At the a dielectric-dependent hybrid+SOC level, the β-AlGaO3–β-Ga1.75Al0.25O3 heterointerface, strained to β-AlGaO3 (010) (remark: this method failed a lab check: barrier for holes) shows a valence band offset (β-AlGaO3 relative to β-Ga1.75Al0.25O3) of -0.0451 eV. According to a dielectric-dependent hybrid+SOC, the SrHf0.25Zr0.75O3–KNbO3 heterointerface, strained to SrHf0.25Zr0.75O3 (001) has a valence band offset (SrHf0.25Zr0.75O3 relative to KNbO3) of -0.795 eV, a calculated bandgap of SrHf0.25Zr0.75O3 of 6.03 eV and a calculated bandgap of KNbO3 of 2.69 eV. According to a dielectric-dependent hybrid+SOC, the β-Ga1.75In0.25O3–β-Ga1.5In0.5O3 heterointerface, strained to β-Al0.75In0.5Ga0.75O3 (001) (remark: this method failed a lab check: barrier for holes) has a valence band offset (β-Ga1.75In0.25O3 relative to β-Ga1.5In0.5O3) of -0.0558 eV. According to a dielectric-dependent hybrid+SOC, the β-Ga1.75Al0.25O3–β-AlGa0.75In0.25O3 heterointerface, strained to β-Ga2O3 (010) (remark: this method failed a lab check: barrier for holes) has a valence band offset (β-Ga1.75Al0.25O3 relative to β-AlGa0.75In0.25O3) of 0.132 eV. At the a dielectric-dependent hybrid+SOC level, PbTiO3/LaAl0.5Ga0.5O3 on K0.5Ag0.5Ta0.75Sb0.25O3(001) shows a valence band offset (PbTiO3 relative to LaAl0.5Ga0.5O3) of 1.09 eV, a calculated bandgap of PbTiO3 of 2.44 eV and a calculated bandgap of LaAl0.5Ga0.5O3 of 5.49 eV. According to a dielectric-dependent hybrid+SOC, the AgTaO3–BaSnO3 heterointerface, strained to PrScO3 (001) has a valence band offset (AgTaO3 relative to BaSnO3) of 1.11 eV, a calculated bandgap of AgTaO3 of 3.17 eV and a calculated bandgap of BaSnO3 of 3.55 eV. At the HSE06+SOC level, the GaSb–Cd0.8125Zn0.1875Se heterointerface, strained to GaSb (110) shows a valence band offset (GaSb relative to Cd0.8125Zn0.1875Se) of 1.48 eV, a calculated bandgap of GaSb of 0.593 eV and a calculated bandgap of Cd0.8125Zn0.1875Se of 1.40 eV. According to HSE06+SOC, the Ga0.8125Al0.1875N–In0.1875Al0.5Ga0.3125N heterointerface, strained to Ga0.8125Al0.1875N (0001) (remark: this method failed a lab check: barrier for holes) has a valence band offset (Ga0.8125Al0.1875N relative to In0.1875Al0.5Ga0.3125N) of -0.0290 eV. According to HSE06+SOC, GaAs/Zn0.9375Cd0.0625Se on GaAs(110) has a valence band offset (GaAs relative to Zn0.9375Cd0.0625Se) of 0.915 eV, a calculated bandgap of GaAs of 1.30 eV and a calculated bandgap of Zn0.9375Cd0.0625Se of 2.23 eV. At the a dielectric-dependent hybrid+SOC level, BaSn0.5Ge0.5O3/Sr0.5Ca0.5Hf0.25Sn0.75O3 on BaSn0.5Ge0.5O3(001) shows a valence band offset (BaSn0.5Ge0.5O3 relative to Sr0.5Ca0.5Hf0.25Sn0.75O3) of 0.429 eV, a calculated bandgap of BaSn0.5Ge0.5O3 of 2.04 eV and a calculated bandgap of Sr0.5Ca0.5Hf0.25Sn0.75O3 of 5.42 eV. At the a dielectric-dependent hybrid+SOC level, the PbZrO3–LaInO3 heterointerface, strained to LaInO3 (001) shows a valence band offset (PbZrO3 relative to LaInO3) of 0.659 eV, a calculated bandgap of PbZrO3 of 3.54 eV and a calculated bandgap of LaInO3 of 4.78 eV. According to HSE06+SOC, the In0.75Al0.25As0.3125P0.125Sb0.5625–Hg0.3125Mg0.6875Se0.25Te0.75 heterointerface, strained to MgSe0.1875Te0.8125 (110) has a valence band offset (In0.75Al0.25As0.3125P0.125Sb0.5625 relative to Hg0.3125Mg0.6875Se0.25Te0.75) of 0.826 eV, a calculated bandgap of In0.75Al0.25As0.3125P0.125Sb0.5625 of 0.211 eV and a calculated bandgap of Hg0.3125Mg0.6875Se0.25Te0.75 of 1.56 eV. At the a dielectric-dependent hybrid+SOC level, β-Al0.75Ga1.25O3/β-Al0.5In0.5GaO3 on β-Ga2O3(010) (remark: this method failed a lab check: barrier for holes) shows a valence band offset (β-Al0.75Ga1.25O3 relative to β-Al0.5In0.5GaO3) of -0.212 eV. At the HSE06+SOC level, the InP0.9375As0.0625–MgTe0.0625Se0.9375 heterointerface, strained to InP (110) shows a valence band offset (InP0.9375As0.0625 relative to MgTe0.0625Se0.9375) of 1.10 eV, a calculated bandgap of InP0.9375As0.0625 of 1.31 eV and a calculated bandgap of MgTe0.0625Se0.9375 of 3.20 eV. According to HSE06+SOC, the Mg0.25Zn0.75Se–Ge heterointerface, strained to AlAs (110) has a valence band offset (Mg0.25Zn0.75Se relative to Ge) of -1.73 eV, a calculated bandgap of Mg0.25Zn0.75Se of 2.55 eV and a calculated bandgap of Ge of 0.670 eV. According to a dielectric-dependent hybrid+SOC, the SrTi0.75Sn0.25O3–YScO3 heterointerface, strained to SrTiO3 (001) has a valence band offset (SrTi0.75Sn0.25O3 relative to YScO3) of 0.0215 eV, a calculated bandgap of SrTi0.75Sn0.25O3 of 3.81 eV and a calculated bandgap of YScO3 of 6.84 eV. At the a dielectric-dependent hybrid+SOC level, the LaScO3–BaZrO3 heterointerface, strained to La0.5Y0.5LuO3 (001) shows a valence band offset (LaScO3 relative to BaZrO3) of 0.379 eV, a calculated bandgap of LaScO3 of 6.06 eV and a calculated bandgap of BaZrO3 of 5.27 eV. At the HSE06+SOC level, the Ga0.5In0.5P–Al0.5625In0.4375P heterointerface, strained to GaAs (001) shows a valence band offset (Ga0.5In0.5P relative to Al0.5625In0.4375P) of 0.322 eV and a calculated bandgap of Ga0.5In0.5P of 1.94 eV. At the a dielectric-dependent hybrid+SOC level, SrSn0.75Ge0.25O3/Sr0.5Pb0.5Sn0.75Ge0.25O3 on SrTiO3(001) shows a valence band offset (SrSn0.75Ge0.25O3 relative to Sr0.5Pb0.5Sn0.75Ge0.25O3) of -1.16 eV, a calculated bandgap of SrSn0.75Ge0.25O3 of 4.17 eV and a calculated bandgap of Sr0.5Pb0.5Sn0.75Ge0.25O3 of 2.94 eV. According to HSE06+SOC, the AlN–Ga0.6875Al0.3125N heterointerface, strained to Al0.25Ga0.75N (0001) (remark: this method failed a lab check: barrier for holes) has a valence band offset (AlN relative to Ga0.6875Al0.3125N) of -0.327 eV. According to HSE06+SOC, the Ga0.875Al0.125N–Al0.8125In0.1875N heterointerface, strained to GaN (10−10) (remark: this method failed a lab check: barrier for holes) has a valence band offset (Ga0.875Al0.125N relative to Al0.8125In0.1875N) of 0.0813 eV. According to a dielectric-dependent hybrid+SOC, the β-Al0.25In0.5Ga1.25O3–β-Al0.75In0.5Ga0.75O3 heterointerface, strained to β-In0.5Ga1.5O3 (001) (remark: this method failed a lab check: barrier for holes) has a valence band offset (β-Al0.25In0.5Ga1.25O3 relative to β-Al0.75In0.5Ga0.75O3) of 0.122 eV. According to a dielectric-dependent hybrid+SOC, NaTa0.5Nb0.5O3/KTa0.5Nb0.5O3 on SrTiO3(001) has a valence band offset (NaTa0.5Nb0.5O3 relative to KTa0.5Nb0.5O3) of -0.0827 eV, a calculated bandgap of NaTa0.5Nb0.5O3 of 3.91 eV and a calculated bandgap of KTa0.5Nb0.5O3 of 3.38 eV. At the HSE06+SOC level, CdSe/Al0.6875Ga0.3125Sb on InAs(110) shows a valence band offset (CdSe relative to Al0.6875Ga0.3125Sb) of -1.33 eV, a calculated bandgap of CdSe of 1.38 eV and a calculated bandgap of Al0.6875Ga0.3125Sb of 1.27 eV.